Formula	Symmetry	Method	Incompressibility [GPa]	experimental value
MoCrAl3Si	Pc	r2SCAN	129	-
TbLuBr3	#55	r²SCAN+rVV10	17	-
FeTiTaO6	Fdd2	r²SCAN+U	194	-
Na2Hg2CdS4	Pbcn	r²SCAN+rVV10	34	-
Si3C3H	#166	r²SCAN+rVV10	105	-
Ba2MgO2F2	#139	r2SCAN	77	-
Ni3CuN	#221	r2SCAN	219	-
WO3	P63	r2SCAN	50	WO3 (P21/c): bulk modulus 27 GPa